With DD-RSH-CAM, we obtain for Ge on Si's site in Si2ON2 (Cmc21) (remark: this charge state isn't settled) a shortest Ge–N bond length, q = -4 of 1.97 Å and a displacement of Ge from the lattice site in charge state -4 of 1.47 Å. With r2SCAN, we obtain for a germanium-for-tantalum substitution in Ta3N5 (Cmcm) (8f site, 6-fold N coordination, ⟨d⟩ = 2.09 Å) (remark: this charge state isn't settled) a shortest Ge–N bond length, q = +3 of 1.89 Å, a displacement of Ge from the lattice site in charge state +3 of 0.29 Å, a shortest Ge–N bond length, q = +2 of 1.89 Å, a displacement of Ge from the lattice site in charge state +2 of 0.29 Å, a shortest Ge–N bond length, q = -1 of 1.85 Å and a displacement of Ge from the lattice site in charge state -1 of 0.13 Å.